Simulation summary

Calculations on As on Ga's site near the interface of Al2O3 on As-terminated In0.5Ga0.5As(001) (2.2 Å into the In0.5Ga0.5As from interface 2, the lower As-terminated (001) face of In0.5Ga0.5As against Al2O3, at a site bonded to 4 As) with TASK (remark: one site in one model; the same calculation in HSE06 missed its lab check) yield a (+1/0) charge transition level above the VBM of In0.5Ga0.5As of 0.13 eV.